First-principles data

A neutral Co vacancy in NbCo2Al3 in P4/mmm (24-atom cell, from the pure elements) was studied in LDA (remark: doubtful: it includes the strain energy of another functional's geometry), where its defect formation enthalpy ΔH_f equals 1.46 eV.
Within PET-OMat-S (machine-learned potential), a neutral missing silicon atom (site 3 of 5) in CGe₁₀Si₅ in P1 (32-atom cell, from the pure elements) is found to have a defect formation enthalpy ΔH_f of 2.06 eV.
A neutral arsenic-on-titanium antisite in a sheet of AsSiTe₂Ti₂ (24-atom cell, from the pure elements) was studied in r2SCAN, where its defect formation enthalpy ΔH_f equals 3.80 eV.
Within GAM, a neutral missing arsenic atom (site 1 of 5) in As₅Ga₈P₃ in R3m (48-atom cell, from the pure elements) (remark: doubtful: it includes the strain energy of another functional's geometry) is found to have a defect formation enthalpy ΔH_f of 2.44 eV.
Within PET-OMAD-S (machine-learned potential), a neutral thallium-on-potassium antisite in KSe₄TaTl₂ in I4̄2m (32-atom cell, from the pure elements) is found to have a defect formation enthalpy ΔH_f of 1.56 eV.
Within PBEsol, a neutral manganese-on-nickel antisite (next to 8 Fe and 4 Ni) in Fe₃MnNi₄ in P2/m (32-atom cell, from the pure elements) (remark: doubtful) is found to have a defect formation enthalpy ΔH_f of 0.12 eV.
Within r2SCAN, a neutral missing nitrogen atom (next to 6 Hf) in Hf₄In₂N₇Sc in C2/m (28-atom cell, from the pure elements) is found to have a defect formation enthalpy ΔH_f of 4.72 eV.
Within HSE06, a neutral Ge vacancy (site 4 of 4) in Ge2Si in C2 (24-atom cell, Si-rich) (remark: doubtful: it includes the strain energy of another functional's geometry) is found to have a defect formation enthalpy ΔH_f of 3.11 eV.